Simulation summary

At the r2SCAN+rVV10 level, a bilayer of α-In2Se3 (fourfold side up) on α-In2Se3 (fourfold side down) with its upper layer shifted 1/6 of the cell's long diagonal from AbBcA AcBbA stacking (sites lettered from the bottom, anions in capitals, AbBcA BaCcB is at 1/3) (remark: not checked against measurements; a layer's own planes slip at some shifts, so it may keep its form only by symmetry) shows an energy referenced to the AbBcA BaCcB stacking order of 57.66 meV per unit cell, a distance from the top atomic plane of the lower layer to the bottom atomic plane of the upper layer of 3.400 angstrom and an electrostatic potential difference (vacuum above minus vacuum below) of 11.0 mV.
According to rev-vdW-DF2, a bilayer of α-In2Se3-type In2S3 (fourfold side up) on α-In2Se3-type In2S3 (fourfold side down) in AbBcA AcBbA stacking (stacking listed bottom to top, anions in uppercase) (remark: not checked against measurements; a layer's own planes slip at some shifts, so it may keep its form only by symmetry; sensitive to the choice of valence shells) has an energy referenced to the AbBcA BaCcB stacking order of 98.13 meV per unit cell and a distance from the top atomic plane of the lower layer to the bottom atomic plane of the upper layer of 3.692 angstrom.